{"formula": "Te5Br2", "sg": "C2/c", "xc": "r²SCAN+rVV10", "principal EFG component V_zz at the Br site [×10²¹ V/m²]": -20.9, "η of the EFG at Br": 0.66, "magnitude of the Br quadrupole coupling constant [MHz]": 156, "highest zero-field quadrupole resonance frequency of the Br nuclei [MHz]": 83.5}